DFT results

Pb substituting for Ga in a sheet of InGaSSe (1 in 9) was studied in SOGGA, where its computed widest gap in the density of states around E_F equals 0.595 eV and its computed energy gap between occupied and unoccupied states equals 0.000 eV. As substituting for S (5-fold site) in LaAuS2 (Pbcm) (1 in 16) was studied in r²SCAN0 (remark: doubtful), where its computed widest gap in the density of states around E_F equals 1.426 eV. Within GW (G0W0@r²SCAN), neutral Mg on the Be site (Mg_Be) in BeMgSi2As4 (I-4) (periodic cell with 64 atoms) is found to have a computed widest gap in the density of states around E_F of 1.724 eV and a computed energy gap between occupied and unoccupied states of 1.724 eV. Within RS-DDH, half-Heusler PtTiGe (F-43m) is found to have a computed widest gap in the density of states around E_F of 1.293 eV and a computed energy gap between occupied and unoccupied states of 1.293 eV. Within DFT-HSE06, chalcopyrite ZnGeAs2 is found to have a computed widest gap in the density of states around E_F of 1.032 eV and a computed energy gap between occupied and unoccupied states of 1.032 eV. Experiment gives it a band gap of 1.15 eV. Within DFT-HSE06, substitutional Pt on the Si site (Pt_Si) in spinel Mg2SiO4 (1-in-8 replacement) is found to have a computed widest gap in the density of states around E_F of 2.733 eV, a computed energy gap between occupied and unoccupied states of 1.421 eV, a net μ_spin per cell of 2 Bohr magnetons and a maximum atom-resolved spin moment of 1.113 Bohr magnetons. As measured, undoped Mg2SiO4 (forsterite, Pnma) has a band gap of 7.8 eV. Substitutional Cd on the Sc site (Cd_Sc) in ordered Sc0.4In0.4Ga0.2N (Immm) (1-in-6 replacement) was studied in SCAN0 (remark: doubtful: the moment doesn't fit the electron count, so bands are partly filled on this k-mesh), where its computed widest gap in the density of states around E_F equals 1.781 eV, its computed energy gap between occupied and unoccupied states equals 0.000 eV, its net μ_spin per cell equals 0.750 Bohr magnetons and its maximum atom-resolved spin moment equals 0.157 Bohr magnetons. Within DFT-HSE06, Si7GeSn6 (Imm2) is found to have a computed widest gap in the density of states around E_F of 0.368 eV and a computed energy gap between occupied and unoccupied states of 0.368 eV. Within Hartree-Fock, P substituting for Si (site 1 of 3) in SiO2 (C2/m) (1 in 12) (remark: doubtful) is found to have a computed widest gap in the density of states around E_F of 9.893 eV. In the lab, undoped SiO2 (phase not stated) shows a band gap of 9.0 eV (indirect). Within AM05, ordered AgTe0.5S0.5 (P1) is found to have a computed widest gap in the density of states around E_F of 0.376 eV and a computed energy gap between occupied and unoccupied states of 0.376 eV. Within DD-r²SCANH, AgBGeO4 (I-4) is found to have a computed widest gap in the density of states around E_F of 4.815 eV and a computed energy gap between occupied and unoccupied states of 4.815 eV. Within DFT-HSE06, substitutional Cr on the W site (Cr_W) in triclinic WCuO4 (P-1) (1-in-4 replacement) (remark: not the ground state; doubtful: the cell isn't fully relaxed) is found to have a computed widest gap in the density of states around E_F of 2.416 eV, a computed energy gap between occupied and unoccupied states of 2.416 eV, a net μ_spin per cell of 4 Bohr magnetons and a maximum atom-resolved spin moment of 0.781 Bohr magnetons. As measured, undoped WCuO4 (P-1) has a band gap of 2.25 eV. Substitutional S on the Te site (S_Te) in a sheet of ScTeI (1-in-12 replacement) was studied in HISS, where its computed widest gap in the density of states around E_F equals 2.030 eV and its computed energy gap between occupied and unoccupied states equals 2.030 eV. Substitutional Ga on the Pb site (Ga_Pb) (next to 1 S and 5 Te) in Pb6STe5 (P-1) (1-in-12 replacement) was studied in DFT-HSE06, where its computed widest gap in the density of states around E_F equals 0.362 eV and its computed energy gap between occupied and unoccupied states equals 0.000 eV. Within DFT-HSE06, spinel Ni2GeO4 is found to have a computed widest gap in the density of states around E_F of 3.782 eV, a computed energy gap between occupied and unoccupied states of 3.782 eV and a maximum atom-resolved spin moment of 1.740 Bohr magnetons. Experimentally, Ni2GeO4 (Fd-3m) has an ordered moment of 2.2 μB (spinel, for Ni, neutron diffraction). A neutral Ba-on-Zn antisite in Ba3ZnO4 (R-3c) (32-atom cell) was studied in DD-RSH-CAM, where its computed widest gap in the density of states around E_F equals 4.703 eV and its computed energy gap between occupied and unoccupied states equals 4.703 eV.